Calculated properties

Compound & Case & Theory & Remark & Result \\
\hline
an O vacancy with added NH near the interface of amorphous Al2O3 on amorphous InGaZnO4 & 0.2 Å into the amorphous InGaZnO4 from interface 1 & TASK & one site in one model; the passivant doesn't stay bonded at the defect; includes a wider rearrangement of the stack; an unsure charge correction; the same calculation in HSE06 missed its lab check & Fermi level above the amorphous InGaZnO$_4$ VBM at which charge states +4 and +3 have equal formation energy 1.07 eV \\
oxygen vacancy (V_O) close to the interface between amorphous SiO$_2$ and amorphous InGaZnO$_4$ (model 2) & 4.2 Å from interface 1 in a-InGaZnO$_4$, coordinated by 3 Ga & HSE06 & one site in one model; one charge is only metastable; the glass itself may hold the carrier; includes a wider rearrangement of the stack; not converged with the cell's size; a lower structure may be missing; this method missed its lab check & Fermi level above the amorphous InGaZnO$_4$ VBM at which charge states +2 and +1 have equal formation energy 3.33 eV; E$_C$ − E$_t$ (+2/+1, a-InGaZnO$_4$) -0.70 eV; Fermi level above the amorphous SiO$_2$ VBM at which charge states +2 and +1 have equal formation energy 4.78 eV; E$_C$ − E$_t$ (+2/+1, a-SiO$_2$) 2.69 eV; Fermi level above the amorphous InGaZnO$_4$ VBM at which charge states +2 and 0 have equal formation energy 2.75 eV; E$_C$ − E$_t$ (+2/0, a-InGaZnO$_4$) -0.13 eV \\